Crystal; Space group; Theory; Result
tetragonal ZrAg₂In; P4mm; DFT (PBEsol); D(E) averaged from about 0.4 eV below to about 0.4 eV above E_F 0.595 states/eV per atom
triclinic Co₄FePtNi₁₂; P1̄; DFT (PBEsol); "D(E) averaged from about 0.4 eV below to about 0.4 eV above E_F 1.218 states/eV per atom; spin polarization near the Fermi level -63.37 %; largest local magnetic moment (spin contribution) 2.723 Bohr magnetons; ΔH_mix relative to Co₂FeNi₆ (C2/m) and Co₂PtNi₆ (C2/m) 2.798 meV/atom"